B2PN (space group R3m); DFT (LDA); m_e*: 0.40 m_0
Cu4TiTe4 (space group I-42m); HLE17; m_e*: 1.25 m_0
In3PAs2 (space group Imm2); mBJ; m_e*: 0.06 m_0
SnGe₂O₆ (space group Ima2, orthorhombic); MS0; m_e*: 0.33 m_0
KRbNaBiF₆ (space group F4̄3m, cubic); N12-SX; m_e*: 1.34 m_0
Sr₂BiSbO₆ (space group R3̄, rhombohedral); DFT-r2SCAN; m_e*: 0.47 m_0
BaSrZr₂O₆ (space group Imm2, orthorhombic); DFT-PBEsol; m_e*: 0.66 m_0
Hf₄ZrS₅Se₅ (space group P3m1, trigonal); rVV10 (remark: doubtful: the gap is so narrow that the bands may be inverted); m_e*: 0.63 m_0
Ca₃HgF₈ (space group Pm3̄m, cubic); DFT-PBEsol; m_e*: 0.64 m_0
BeZn₃S₄ (space group I4̄2m, tetragonal); DFT-PBEsol; m_e*: 0.22 m_0
CsLi2TeI (space group I4mm); DFT-r2SCAN; m_e*: 0.44 m_0
BaPb2SrO4 (space group P4/mmm); WC; m_e*: 0.11 m_0
CsPbIrH6 (space group P3m1); DFT-r2SCAN; m_e*: 0.96 m_0
Gd₆TeO₁₂ (space group R3̄, rhombohedral); DFT-PBEsol; m_e*: 1.09 m_0
Sr2Al3GaS4Se4 (space group Pm); DFT-PBEsol (remark: doubtful); m_e*: 0.62 m_0
BaMgPt2O6 (space group Amm2); DFT-r2SCAN; m_e*: 1.50 m_0